DFT results

At the r2SCAN+rVV10 level, trigonal BiSnAg2Au (space group P3m1) shows an E_form of 0.2 eV atom⁻¹.
At the PET-OMat-S (machine-learned potential) level, tetragonal ordered Si0.125Ge0.875 (space group P-4m2) (P = 1.5 GPa) shows a V/N of 23 Å³/atom.